Computed values

With PBEsol + Kubo-Greenwood, we obtain for random substitution of titanium by tungsten in TiSi<sub>2</sub> (Fddd) (6.2 defects per 100 lattice sites, i.e. 19% of the Ti sublattice, static lattice, directionally averaged) (remark: the extrapolation to zero broadening is over 20% unsure) a residual resistivity of 35.5 μΩ cm and a residual resistivity per defect concentration of 5.7 μΩ cm per % of sites.